Simulation summary

Within PBE, ScNbS3 in R-3 is found to have a volume of 20 Å³ per atom.
Within LDA, ordered PbSe0.25Te0.75 in R-3m (-2.4% (0001) biaxial strain) is found to have a volume of 31 Å³ per atom.
ordered Al0.25Ga0.75P in P-43m (under biaxial strain of +2.4% in the (001) plane, other dimensions fixed) was studied in PBEsol (remark: without LO-TO splitting), where its highest zone-center phonon equals 404 cm⁻¹.
Within LAK, SnSi5Ge6 in Cm is found to have an electron effective mass of 0.29 electron masses.
Sr2ZrTiO6 in P4/mmm was studied in HSE06, where its calculated band gap equals 3.9 eV.
Ge2Sb2S5 in Cm (+1% (001) biaxial strain) was studied in r²SCAN, where its lattice constant a equals 12.41 Å, its lattice constant b equals 5.532 Å, its lattice constant c equals 8.658 Å, its density equals 4.148 g/cm³, its mean distance to the nearest neighbour equals 2.474 Å and its shortest distance from S to its first shell of neighbours equals 2.355 Å.
Within PET-OMat-S (machine-learned potential), NaGaSe2 in I4/mcm is found to have a formation energy of -0.8 eV per atom.
ordered Ge0.875Si0.125C in P3m1 (+1.6% (0001) biaxial strain) was studied in LDA, where its density of states within about 0.4 eV of the Fermi level equals 0.172 states/eV per atom.
Within PBEsol, PbZn4Se3Te2 in R3m is found to have a density of 5.931 g/cm³, a mean distance to the nearest neighbour of 2.551 Å, a lattice constant a of 4.096 Å, a lattice constant c of 55.55 Å and a mean distance from the Pb site to its 4 nearest neighbours of 3.097 Å.
Within r²SCAN, InGaS3 in C2/m (+0.5% biaxial strain in the (001) plane) is found to have a volume of 22 Å³ per atom.
Within LDA, BaTiV2O8 in I-4m2 (at 1.5 GPa) is found to have a volume of 13 Å³ per atom.
CoPt3AgCd3 in P4mm (lattice fixed to that of CoNi3AgCd3) was studied in PBE, where its mean distance to the nearest neighbour equals 2.687 Å and its mean distance from the Pt site to its first shell of neighbours equals 2.781 Å.